{"formula": "CH2 adsorbed on the Al/Ni termination of NiAl(110)", "xc": "RPBE//rev-vdW-DF2", "remark": "the same calculation in rev-vdW-DF2 missed its lab check", "ΔE_form (ref. CH4(g) and H2(g)) [eV]": 1.96}
{"formula": "Ir(PF3)3(ads) on IrSi(011) (b < a < c setting) with outermost Si layer", "xc": "rev-vdW-DF2", "remark": "this method missed its lab check", "E_f (vs. Ir(s), HF(g), PH3(g), H2(g)) [eV]": -7.76}
{"formula": "self-trapped holes (a peroxide at charge +2) in amorphous In-Ga-Zn oxide (In:Ga:Zn = 1:3:6)", "case": "on atoms within a few Å of an O site at the top of the valence band, originally bonded to Ga at 1.87 Å, Zn at 1.94 Å, Zn at 1.95 Å, Zn at 2.24 Å, Fermi level at the conduction band minimum, against the perfect film", "xc": "r2SCAN", "remark": "a learned potential made the glass; not checked against measurements, and a related check on crystals missed; one site in one model", "defect formation energy, q = +2 [eV]": 3.26}
{"formula": "substitutional F on the O site in amorphous In-Ga-O (In:Ga = 1:5)", "case": "mean over sites, Fermi level at the conduction band minimum, against ½F2 and ½O2", "xc": "DD-PBE0", "remark": "a learned potential made the glass; not checked against measurements", "defect formation energy, q = +1 [eV]": 0.37}
{"formula": "Ir(acac)(CO) adsorbed on Al/Ir-terminated IrAl(110)", "case": "acac: acetylacetonate", "xc": "RPBE//rev-vdW-DF2", "remark": "the same calculation in rev-vdW-DF2 missed its lab check", "E_f (vs. Ir(s), CH4(g), H2O(g), H2(g)) [eV]": 8.57}
{"formula": "substitutional F on the O site in amorphous Ga-Zn-O (Ga:Zn = 1:5)", "case": "on O site, pre-defect bond distances to Ga/Zn/Zn = 1.81/1.86/1.92 Å, EC − EF = 0, w.r.t. ½F2 and ½O2", "xc": "HSE06", "remark": "a learned potential made the glass; not checked against measurements; one site in one model; the ion has left its site, so it's more like an interstitial near a neutral vacancy", "defect formation energy, q = -1 [eV]": -0.12}
{"formula": "OH adsorbed on the Co/Si termination of CoSi(100)", "xc": "optB88-vdW//rev-vdW-DF2", "remark": "the same calculation in rev-vdW-DF2 missed its lab check", "ΔE_form (ref. H2O(g) and H2(g)) [eV]": -0.90}
{"formula": "SiBr2Cl on Si-terminated Mo5Si3(110)", "xc": "optB88-vdW//rev-vdW-DF2", "remark": "the same calculation in rev-vdW-DF2 missed its lab check", "formation energy w.r.t. HCl(g) + SiH4(g) + HBr(g) + H2(g) [eV]": -3.69}
{"formula": "SiH3 adsorbed on the Ru(0001) surface with 2.5 preadsorbed acetylacetonate ligands per nm²", "case": "1.59 nm² cell, acac: acetylacetonate", "xc": "rev-vdW-DF2", "remark": "this method missed its lab check on clean surfaces", "ΔE_form (ref. SiH4(g) and H2(g)) [eV]": -2.21}
{"formula": "SiI2CH3 adsorbed on Mo(110)", "xc": "r2SCAN+rVV10//rev-vdW-DF2", "remark": "the same calculation in rev-vdW-DF2 missed its lab check", "formation energy w.r.t. CH4(g) + SiH4(g) + HI(g) + H2(g) [eV]": -2.89}
{"formula": "Ta(HN(CH3)2)(N(CH3)2)(NH) adsorbed on N-terminated ε-TaN(10-11)", "xc": "RPBE//rev-vdW-DF2", "remark": "the same calculation in rev-vdW-DF2 missed its lab check", "E_f (vs. Ta(s), CH4(g), NH3(g), H2(g)) [eV]": 2.50}
{"formula": "amorphous indium gallium oxide (In:Ga = 1:2 in atomic ratio) with interstitial fluorine", "case": "fluoride site at q = -1, bond lengths F–Ga 2.01 Å, F–In 2.21 and 2.30 Å, Fermi level at the CBM, relative to ½F2", "xc": "HISS", "remark": "a learned potential made the glass; not checked against measurements; one site in one model; includes a lasting rearrangement of the glass", "defect formation energy, q = -1 [eV]": -3.92}
{"formula": "adsorbed cyclo-CH(SiI2)CHCHCHCH on hexagonal MoSi2(10-11) with Si termination", "xc": "rev-vdW-DF2", "remark": "this method missed its lab check; the surface itself rearranges; some starts fell apart, so it may be short-lived", "formation energy w.r.t. HI(g) + SiH4(g) + CH4(g) + H2(g) [eV]": 2.61}
{"formula": "interstitial Cl in amorphous InGaZnO4 of low density (5.24 g/cm³)", "case": "at a site where it rests at charge -1 as a chloride ion, with Cl bonded to Zn at 2.40 Å, In at 2.66 Å, Fermi level at the conduction band minimum, against ½Cl2", "xc": "r2SCAN", "remark": "a learned potential made the glass; not checked against measurements; one site in one model", "defect formation energy, q = -1 [eV]": -1.35}
{"formula": "PtCl(CO) adsorbed on Si-terminated PtSi(011) (axes b < a < c)", "xc": "optB88-vdW//rev-vdW-DF2", "remark": "the same calculation in rev-vdW-DF2 missed its lab check", "formation energy relative to Pt(s), CH4(g), H2O(g), HCl(g) and H2(g) [eV]": 0.26}
{"formula": "Ti(NH2)(HI)I adsorbed on the N/Ti termination of TiN(100)", "xc": "RPBE//rev-vdW-DF2", "remark": "the same calculation in rev-vdW-DF2 missed its lab check; some starts fell apart, so it may be short-lived", "E_f (vs. Ti(s), HI(g), NH3(g), H2(g)) [eV]": -1.95}